Relaxed structures from a DFT study of Cd on Al's site at the Sb core of the 90° Shockley partial in AlSb (F-43m)

They can include metastable forms and reference structures, such as a clean host or a free molecule. Learned potentials proposed many of the starting structures, and made any amorphous part.

The defect in the dipole's cell (Al287CdSb288, charge -1), relaxed in r2SCAN:
576
Lattice="21.3824 -21.4636 0.0156 23.9224 21.4636 -0.0279 0 0 17.4789" pbc="T T T"
Sb 22.241 -18.339 0.014
Al 24.74 -17.435 0.016
Sb 17.063 -14.752 0.011
Sb 24.633 -14.757 0.01
Al 19.592 -13.856 0.014
Sb 11.959 -11.164 0.025
Sb 19.561 -11.172 0.01
Al 22.089 -10.282 0.008
Sb 22.129 -7.602 0.009
Sb 29.629 -7.614 0
Al 9.372 -6.662 0.019
Al 17.097 -6.689 0.001
Al 24.653 -6.701 0.004
Al 32.141 -6.744 0.022
Sb 39.488 -4.156 -0.003
Sb 32.215 -4.068 0.022
Sb 9.278 -3.984 0.02
Sb 24.788 -4.021 0.002
Al 4.174 -3.116 0.016
Al 19.795 -3.127 0
Sb 20.169 -0.466 -0.004
Al 1.23 0.452 0.028
Sb 23.03 3.122 -0.003
Sb 38.558 3.066 -0.002
Sb 15.636 3.261 -0.008
Al 25.567 4.037 -0.004
Al 41.08 4.025 -0.01
Al 18.128 4.078 0.002
Sb 18.204 6.733 0.007
Sb 25.69 6.713 0.001
Al 20.706 7.611 0.001
Al 28.227 7.603 0.006
Al 35.868 7.589 0.002
Sb 13.215 10.249 -0.014
Sb 20.73 10.276 0.007
Sb 28.267 10.285 0.003
Al 15.719 11.118 0.027
Al 23.231 11.185 -0.002
Al 30.797 11.188 0.017
Sb 23.19 13.86 -0.005
Sb 30.771 13.872 -0.001
Al 18.19 14.656 0
Al 25.699 14.762 -0.008
Sb 25.584 17.437 -0.017
Al 20.548 18.31 -0.011
Sb 3.782 -0.451 0.095
Al 8.662 0.433 0.062
Al 33.292 4.002 0.081
Sb 33.311 6.699 0.053
Sb 15.693 13.775 0.072
Al 34.741 -3.26 0.248
Al 15.097 0.672 0.318
Sb 35.281 -0.682 0.85
Al 12.733 0.662 1.401
Sb 13.325 -3.887 2.019
Sb 37.926 -0.688 1.965
Al 13.264 -6.592 2.118
Sb 31.356 -0.497 2.121
Al 26.479 0.463 2.099
Sb 11.939 3.17 2.057
Al 7.065 4.077 2.141
Al 14.385 4.148 2.149
Al 9.475 7.632 2.12
Sb 18.476 -18.325 2.192
Al 20.99 -17.423 2.198
Sb 20.869 -14.749 2.195
Sb 28.364 -14.725 2.17
Al 15.748 -13.892 2.195
Al 23.383 -13.857 2.192
Sb 15.748 -11.186 2.189
Sb 23.344 -11.181 2.189
Sb 30.828 -11.181 2.167
Al 33.348 -10.361 2.183
Al 18.289 -10.281 2.197
Al 25.853 -10.277 2.189
Al 10.696 -10.223 2.214
Sb 33.341 -7.715 2.188
Sb 18.333 -7.591 2.202
Sb 25.885 -7.605 2.187
Sb 10.71 -7.51 2.201
Al 20.877 -6.704 2.194
Al 28.398 -6.72 2.18
Sb 5.494 -3.989 2.209
Sb 21.014 -4.023 2.199
Sb 28.501 -4.043 2.177
Al 38.273 -3.328 2.205
Al 31.014 -3.171 2.195
Al 15.971 -3.066 2.16
Al 23.559 -3.114 2.182
Al 8.021 -3.037 2.244
Sb 23.916 -0.447 2.164
Al 19.045 0.442 2.216
Al 42.803 0.472 2.163
Sb 4.604 3.117 2.183
Sb 19.298 3.115 2.188
Sb 26.837 3.129 2.17
Al 37.168 3.88 2.186
Al 21.807 4.024 2.187
Al 29.418 3.998 2.174
Sb 37.129 6.608 2.176
Sb 21.929 6.698 2.187
Sb 29.505 6.691 2.185
Sb 14.452 6.789 2.185
Al 16.965 7.604 2.192
Al 24.441 7.613 2.185
Al 32.053 7.594 2.241
Sb 16.975 10.258 2.209
Sb 24.485 10.292 2.186
Sb 32.086 10.297 2.208
Al 19.474 11.149 2.195
Al 27.005 11.196 2.186
Sb 19.436 13.814 2.198
Sb 26.98 13.878 2.181
Al 21.923 14.737 2.183
Al 29.504 14.793 2.187
Sb 21.806 17.409 2.173
Al 24.291 18.328 2.168
Sb 23.939 21 2.179
Al 35.843 -6.88 2.311
Sb 16.551 -0.448 2.254
Al 5.105 0.462 2.253
Sb 34.519 3.038 2.31
Sb 35.811 -4.24 2.443
Sb 7.707 -0.364 2.412
Al 33.805 0.444 2.704
Sb 12.774 -0.403 3.934
Al 38.918 0.442 4.243
Al 30.101 0.459 4.247
Sb 14.507 -7.518 4.339
Al 12.167 -2.999 4.264
Sb 27.592 -0.455 4.327
Sb 41.505 -0.465 4.29
Sb 15.553 3.11 4.313
Al 41.097 4.024 4.344
Al 10.737 4.118 4.266
Sb 10.721 6.774 4.293
Sb 22.25 -18.334 4.383
Al 24.751 -17.432 4.384
Sb 17.063 -14.759 4.376
Sb 24.628 -14.762 4.378
Al 19.593 -13.863 4.377
Al 27.127 -13.865 4.371
Sb 11.959 -11.184 4.388
Sb 19.564 -11.182 4.375
Sb 27.077 -11.199 4.37
Al 22.091 -10.289 4.373
Al 29.582 -10.326 4.357
Al 14.486 -10.23 4.364
Sb 29.577 -7.673 4.366
Sb 22.132 -7.611 4.372
Al 32.099 -6.891 4.372
Al 17.072 -6.658 4.384
Al 24.652 -6.705 4.369
Al 9.454 -6.536 4.392
Sb 32.092 -4.255 4.362
Sb 39.496 -4.119 4.418
Sb 17.17 -3.97 4.393
Sb 24.781 -4.029 4.363
Sb 9.485 -3.805 4.394
Al 4.147 -3.127 4.382
Al 19.761 -3.108 4.38
Al 27.304 -3.127 4.358
Sb 3.782 -0.457 4.378
Al 15.274 0.424 4.412
Al 1.257 0.463 4.361
Al 22.71 0.453 4.383
Sb 23.043 3.121 4.367
Sb 30.666 3.095 4.389
Sb 38.556 3.105 4.357
Sb 8.242 3.258 4.358
Al 18.055 4.004 4.364
Al 25.58 4.033 4.356
Sb 33.319 6.648 4.441
Sb 18.17 6.677 4.375
Sb 25.704 6.716 4.364
Al 13.215 7.64 4.366
Al 20.677 7.576 4.37
Al 28.24 7.617 4.363
Al 35.871 7.564 4.37
Sb 20.715 10.247 4.373
Sb 13.209 10.287 4.374
Sb 28.292 10.309 4.366
Al 15.733 11.095 4.408
Al 23.216 11.168 4.371
Al 30.825 11.24 4.381
Sb 23.181 13.844 4.367
Sb 30.838 13.943 4.367
Al 18.192 14.679 4.394
Al 25.687 14.749 4.363
Sb 25.566 17.423 4.354
Al 20.553 18.33 4.353
Sb 20.153 -0.448 4.451
Al 33.294 3.937 4.5
Sb 15.721 13.738 4.457
Al 34.517 -3.306 4.604
Al 8.827 0.668 4.695
Sb 33.991 -0.688 5.177
Al 11.186 0.655 5.779
Sb 31.331 -0.673 6.316
Sb 11.912 3.168 6.434
Sb 15.768 -11.153 6.546
Sb 30.832 -11.183 6.541
Al 13.259 -6.596 6.546
Sb 21.025 -4.031 6.549
Sb 13.314 -3.888 6.538
Al 30.956 -3.306 6.539
Sb 37.904 -0.516 6.479
Al 26.45 0.481 6.531
Al 42.782 0.458 6.473
Al 14.406 4.036 6.511
Al 21.794 4.008 6.546
Al 29.382 4.033 6.547
Sb 14.437 6.703 6.532
Al 9.482 7.622 6.495
Al 24.437 7.598 6.548
Al 27 11.178 6.549
Sb 26.97 13.858 6.545
Al 29.489 14.77 6.543
Sb 21.81 17.421 6.54
Al 24.298 18.339 6.54
Sb 23.961 21.016 6.516
Sb 18.457 -18.336 6.562
Al 20.978 -17.435 6.567
Sb 20.857 -14.758 6.567
Sb 28.363 -14.717 6.572
Al 23.374 -13.868 6.565
Al 15.794 -13.844 6.561
Sb 23.332 -11.192 6.562
Al 18.307 -10.271 6.558
Al 25.841 -10.294 6.553
Al 33.342 -10.331 6.574
Al 10.696 -10.235 6.573
Sb 33.335 -7.682 6.584
Sb 18.348 -7.59 6.552
Sb 25.862 -7.625 6.557
Sb 10.708 -7.521 6.571
Al 35.843 -6.854 6.643
Al 28.376 -6.762 6.554
Al 20.889 -6.706 6.555
Sb 28.442 -4.098 6.554
Sb 5.469 -4.021 6.557
Al 38.223 -3.198 6.571
Al 7.983 -3.06 6.559
Al 23.568 -3.121 6.551
Al 15.928 -3.036 6.601
Sb 23.93 -0.457 6.558
Al 18.831 0.448 6.62
Al 4.896 0.453 6.604
Sb 4.599 3.129 6.559
Sb 19.27 3.106 6.554
Sb 26.818 3.143 6.55
Al 37.278 4.011 6.581
Al 7.069 4.086 6.57
Sb 21.921 6.686 6.553
Sb 29.492 6.716 6.557
Sb 37.189 6.699 6.557
Al 16.944 7.569 6.564
Al 32.043 7.602 6.597
Sb 16.97 10.229 6.59
Sb 24.48 10.277 6.551
Sb 32.083 10.301 6.568
Al 19.471 11.126 6.56
Sb 19.446 13.79 6.563
Al 21.925 14.743 6.551
Sb 35.808 -4.203 6.72
Sb 7.383 -0.44 6.654
Sb 34.738 3.087 6.697
Sb 16.22 -0.366 6.77
Al 35.473 0.498 7.035
Sb 11.153 -0.429 8.294
Al 11.797 -3.026 8.625
Al 39.144 0.436 8.62
Al 30.331 0.459 8.606
Al 10.749 4.102 8.632
Sb 24.633 -14.757 8.749
Al 27.122 -13.819 8.743
Sb 27.091 -11.155 8.741
Al 14.497 -10.262 8.737
Al 22.088 -10.282 8.747
Al 29.604 -10.284 8.726
Sb 14.54 -7.567 8.708
Sb 22.126 -7.602 8.748
Sb 29.624 -7.617 8.74
Al 17.095 -6.692 8.741
Al 24.65 -6.703 8.744
Sb 39.477 -4.134 8.731
Sb 17.227 -4.015 8.735
Sb 24.78 -4.024 8.742
Al 19.794 -3.129 8.74
Al 27.307 -3.116 8.734
Sb 20.165 -0.468 8.735
Sb 27.743 -0.453 8.655
Sb 41.656 -0.471 8.69
Al 22.69 0.456 8.72
Sb 8.305 3.122 8.723
Sb 23.027 3.121 8.736
Sb 30.692 3.117 8.706
Sb 15.636 3.26 8.732
Al 25.563 4.037 8.734
Al 41.103 4.034 8.735
Al 18.129 4.076 8.743
Sb 25.687 6.713 8.738
Sb 10.714 6.755 8.677
Al 13.221 7.598 8.715
Al 20.706 7.607 8.741
Al 28.223 7.604 8.743
Al 35.869 7.577 8.744
Sb 13.215 10.249 8.726
Sb 20.732 10.272 8.747
Sb 28.265 10.286 8.74
Al 23.233 11.183 8.737
Al 30.795 11.192 8.75
Sb 23.194 13.858 8.735
Sb 30.77 13.875 8.735
Al 18.186 14.668 8.735
Al 25.702 14.761 8.732
Sb 25.589 17.436 8.723
Al 20.547 18.311 8.726
Sb 22.243 -18.337 8.755
Al 24.742 -17.434 8.756
Sb 17.065 -14.748 8.753
Al 19.594 -13.853 8.754
Sb 11.957 -11.173 8.763
Sb 19.561 -11.171 8.75
Al 32.137 -6.754 8.763
Al 9.373 -6.662 8.757
Sb 32.197 -4.078 8.763
Sb 9.279 -3.983 8.759
Al 4.177 -3.115 8.756
Sb 3.789 -0.449 8.834
Al 8.664 0.433 8.802
Al 1.24 0.456 8.765
Sb 38.579 3.082 8.759
Al 33.305 3.948 8.83
Sb 18.204 6.73 8.75
Sb 33.322 6.657 8.773
Al 15.721 11.114 8.77
Sb 15.695 13.772 8.817
Al 34.721 -3.28 8.959
Al 15.098 0.672 9.058
Sb 35.247 -0.669 9.479
Al 12.734 0.662 10.141
Sb 37.891 -0.666 10.696
Sb 13.325 -3.887 10.758
Sb 31.32 -0.502 10.846
Al 26.463 0.466 10.844
Sb 11.94 3.171 10.797
Sb 18.479 -18.324 10.939
Al 20.992 -17.422 10.941
Sb 20.87 -14.748 10.935
Sb 28.364 -14.725 10.91
Al 15.747 -13.892 10.94
Al 23.383 -13.857 10.932
Sb 15.748 -11.186 10.93
Sb 23.343 -11.182 10.928
Sb 30.829 -11.181 10.907
Al 33.349 -10.362 10.922
Al 18.289 -10.281 10.937
Al 25.852 -10.279 10.929
Al 10.696 -10.223 10.95
Sb 33.339 -7.716 10.928
Sb 18.332 -7.591 10.942
Sb 25.882 -7.606 10.926
Sb 10.71 -7.51 10.939
Al 20.876 -6.705 10.934
Al 28.395 -6.723 10.921
Al 13.264 -6.592 10.857
Sb 5.495 -3.989 10.948
Sb 21.012 -4.024 10.939
Sb 28.493 -4.047 10.917
Al 38.257 -3.311 10.938
Al 31.005 -3.177 10.944
Al 15.972 -3.066 10.899
Al 23.556 -3.116 10.924
Sb 23.905 -0.448 10.905
Al 42.808 0.474 10.888
Sb 4.604 3.117 10.923
Sb 19.298 3.114 10.929
Sb 26.832 3.13 10.906
Al 37.166 3.881 10.945
Al 21.807 4.022 10.927
Al 29.411 4.003 10.916
Al 7.065 4.077 10.881
Al 14.385 4.148 10.889
Sb 37.128 6.608 10.923
Sb 21.93 6.696 10.927
Sb 29.503 6.695 10.919
Sb 14.452 6.789 10.925
Al 9.475 7.632 10.86
Al 16.965 7.605 10.934
Al 24.442 7.612 10.926
Sb 24.486 10.291 10.926
Sb 32.087 10.296 10.932
Al 19.474 11.149 10.929
Al 27.006 11.196 10.925
Sb 19.436 13.813 10.927
Sb 26.982 13.877 10.921
Al 21.924 14.737 10.92
Al 29.505 14.793 10.925
Sb 21.807 17.409 10.908
Al 24.293 18.328 10.904
Sb 23.943 21 10.907
Al 35.835 -6.861 11.044
Al 8.022 -3.037 10.984
Sb 16.552 -0.448 10.995
Al 19.047 0.44 10.957
Al 5.107 0.462 10.994
Al 32.053 7.593 10.956
Sb 16.975 10.26 10.953
Sb 34.516 3.03 11.064
Sb 35.793 -4.215 11.172
Sb 7.708 -0.364 11.152
Al 33.767 0.434 11.397
Sb 12.774 -0.403 12.674
Al 12.167 -2.999 13.004
Sb 41.514 -0.466 13.003
Al 38.927 0.436 13.012
Al 30.094 0.462 12.988
Al 10.738 4.119 13.006
Sb 10.721 6.774 13.033
Sb 22.249 -18.335 13.124
Al 24.75 -17.434 13.125
Sb 17.062 -14.761 13.118
Sb 24.626 -14.763 13.117
Al 19.591 -13.864 13.117
Al 27.126 -13.868 13.11
Sb 11.96 -11.174 13.126
Sb 19.565 -11.182 13.115
Sb 27.075 -11.202 13.11
Al 22.091 -10.29 13.113
Al 29.579 -10.33 13.097
Al 14.488 -10.224 13.105
Sb 29.573 -7.678 13.106
Sb 22.132 -7.611 13.111
Sb 14.508 -7.514 13.079
Al 32.093 -6.897 13.113
Al 17.073 -6.656 13.124
Al 24.652 -6.704 13.109
Al 9.454 -6.536 13.13
Sb 32.094 -4.268 13.101
Sb 39.496 -4.129 13.137
Sb 17.171 -3.968 13.134
Sb 24.782 -4.029 13.104
Sb 9.485 -3.805 13.134
Al 4.146 -3.128 13.121
Al 19.763 -3.108 13.121
Al 27.305 -3.125 13.101
Sb 3.779 -0.458 13.116
Sb 27.587 -0.452 13.063
Al 1.252 0.461 13.097
Al 22.712 0.453 13.13
Sb 15.553 3.11 13.053
Sb 23.045 3.121 13.108
Sb 30.659 3.102 13.122
Sb 38.541 3.099 13.116
Sb 8.242 3.258 13.098
Al 18.056 4.004 13.104
Al 25.582 4.033 13.097
Al 41.082 4.019 13.089
Sb 18.171 6.678 13.116
Sb 25.706 6.716 13.104
Al 13.216 7.642 13.106
Al 20.677 7.577 13.109
Al 28.242 7.618 13.104
Al 35.869 7.575 13.114
Sb 20.715 10.248 13.11
Sb 13.208 10.289 13.114
Sb 28.293 10.31 13.105
Al 15.727 11.111 13.146
Al 23.217 11.168 13.11
Al 30.828 11.235 13.114
Sb 23.18 13.844 13.106
Sb 30.839 13.94 13.103
Al 18.191 14.675 13.12
Al 25.686 14.749 13.102
Sb 25.564 17.423 13.093
Al 20.55 18.329 13.084
Sb 20.155 -0.448 13.194
Al 15.274 0.424 13.151
Al 33.274 3.989 13.232
Sb 33.307 6.686 13.159
Sb 15.71 13.758 13.195
Al 34.502 -3.272 13.335
Al 8.826 0.668 13.436
Sb 34.027 -0.667 13.849
Al 11.185 0.655 14.52
Sb 31.367 -0.678 15.016
Sb 37.969 -0.578 15.214
Al 42.771 0.45 15.211
Sb 11.913 3.168 15.173
Al 14.406 4.036 15.25
Al 9.482 7.623 15.235
Sb 18.45 -18.342 15.302
Al 20.971 -17.439 15.307
Sb 20.856 -14.761 15.306
Sb 28.363 -14.718 15.311
Al 23.372 -13.87 15.304
Al 15.798 -13.828 15.301
Sb 23.331 -11.193 15.302
Sb 30.833 -11.182 15.281
Sb 15.774 -11.141 15.285
Al 18.312 -10.264 15.298
Al 25.841 -10.294 15.293
Al 33.343 -10.326 15.315
Al 10.697 -10.229 15.312
Sb 33.338 -7.677 15.324
Sb 18.352 -7.585 15.292
Sb 25.863 -7.625 15.296
Sb 10.709 -7.517 15.31
Al 28.377 -6.76 15.294
Al 20.893 -6.703 15.296
Al 13.26 -6.593 15.285
Sb 28.451 -4.097 15.293
Sb 5.467 -4.024 15.297
Sb 21.029 -4.028 15.29
Sb 13.315 -3.886 15.278
Al 30.966 -3.299 15.273
Al 38.256 -3.216 15.307
Al 7.981 -3.06 15.299
Al 23.572 -3.119 15.292
Al 15.928 -3.035 15.341
Sb 23.94 -0.456 15.302
Al 4.891 0.451 15.344
Al 26.465 0.479 15.279
Sb 4.599 3.128 15.299
Sb 19.272 3.107 15.294
Sb 26.82 3.143 15.291
Al 21.795 4.01 15.287
Al 29.383 4.033 15.287
Al 37.229 4.036 15.319
Al 7.069 4.086 15.31
Sb 14.437 6.704 15.271
Sb 21.923 6.688 15.293
Sb 29.494 6.717 15.297
Sb 37.199 6.724 15.296
Al 16.943 7.575 15.301
Al 24.44 7.598 15.288
Al 32.042 7.613 15.335
Sb 16.967 10.235 15.324
Sb 24.481 10.277 15.291
Sb 32.082 10.31 15.307
Al 19.47 11.128 15.297
Al 27.002 11.178 15.29
Sb 19.443 13.79 15.296
Sb 26.969 13.858 15.285
Al 21.921 14.744 15.289
Al 29.49 14.765 15.283
Sb 21.805 17.421 15.276
Al 24.293 18.338 15.277
Sb 23.955 21.014 15.252
Al 35.838 -6.818 15.384
Sb 7.379 -0.441 15.393
Al 18.832 0.449 15.361
Sb 34.672 3.231 15.412
Sb 35.81 -4.168 15.458
Sb 16.221 -0.364 15.51
Cd 35.504 0.62 15.846
Sb 11.151 -0.429 17.033
Al 39.152 0.414 17.339
Al 30.388 0.45 17.323
Sb 14.541 -7.563 17.448
Al 11.796 -3.026 17.364
Sb 27.781 -0.451 17.397
Sb 41.668 -0.473 17.443
Sb 30.698 3.117 17.445
Al 10.749 4.102 17.371
Sb 10.713 6.755 17.417
Al 27.121 -13.818 17.482
Sb 27.092 -11.154 17.48
Al 14.498 -10.256 17.476
Al 29.605 -10.281 17.465
Sb 17.228 -4.013 17.475
Al 27.316 -3.11 17.471
Al 22.695 0.457 17.461
Sb 8.305 3.121 17.463
Al 13.22 7.599 17.455
